## NH2⁺ formation by elimination of neutral ScBr2 from gas-phase ScBr2(NH2)⁺
ωB97M-V//ωB97X-D3(BJ) results
remark: not checked against measurements; unsure, as CCSD(T) disagrees
dissociation energy at 0 K: 5.94 eV

## the gas-phase dissociation GaMe2(NH3)⁻ (in loosely held pieces) → GaMe(NH3) + CH3⁻
ωB97M-V//ωB97X-D3(BJ) results
remark: not checked against measurements
dissociation energy at 0 K: 2.22 eV

## bond cleavage in isolated PH2(CF3)⁻ giving PH2⁻ + CF3
ωB97M-V//ωB97X-D3(BJ) results
remark: not checked against measurements; the ion is at best metastable
dissociation energy at 0 K: 1.29 eV

## gas-phase reaction BH3(CO)⁻ → BH2(CO) + H⁻
ωB97M-V//ωB97X-D3(BJ) results
remark: not checked against measurements
dissociation energy at 0 K: 2.65 eV

## gas-phase reaction AlH(NH2)⁻ → Al(NH2) + H⁻
ωB97M-V//ωB97X-D3(BJ) results
remark: not checked against measurements
dissociation energy at 0 K: 1.86 eV

## the gas-phase dissociation ReF3⁺ → ReF2⁺ + F
ωB97M-V//ωB97X-D3(BJ) results
remark: not checked against measurements
dissociation energy at 0 K: 4.89 eV

## the gas-phase dissociation B(O)H⁺ → BH + O⁺
ωB97M-V//ωB97X-D3(BJ) results
remark: not checked against measurements; unsure, as CCSD(T) disagrees
dissociation energy at 0 K: 10.26 eV

## the gas-phase dissociation PHMe⁺ → PH + CH3⁺
ωB97M-V//ωB97X-D3(BJ) results
remark: not checked against measurements
dissociation energy at 0 K: 4.11 eV